DFT results

| crystal | case | method | remark | segregation energy relative to the equivalent site in bulk TiSi2 (negative if bound), most stable site [eV] |
|---|---|---|---|---|
| C54 TiSi2 (101) twin boundary with B substituting for Si | solute coverage 1.24 nm⁻², axes a < b < c | PBEsol | not checked against measurements | -0.72 |